Computed values

Task: estimate the r2SCANh result for cubic CaNaSb (F-43m, No. 216).
Answer: energy of formation -0.98 eV/atom